DFT results

Si2H6-adsorbed slab of hydroxylated β-Ga2O3(010) with 5.8 terminal OH and 5.8 bridging OH per nm², molecular adsorption, coverage 0.73 nm⁻² | r2SCAN+rVV10 | adsorption-induced vacuum level shift -0.06 eV